Calculated properties

Compound, Symmetry, System, Method, Remark, Result
B3ON2F, No. 14, -, r2SCAN+rVV10, -, atomic volume 10 Å³ per atom
anti-ThCr2Si2-type BiLa2O2, -, (103) face, r²SCAN, "on (103), next to Bi and La", dissociative adsorption barrier of gas-phase H2 (r2SCAN) 0.99 eV; r2SCAN saddle-point energy for H2 dissociation 0.99 eV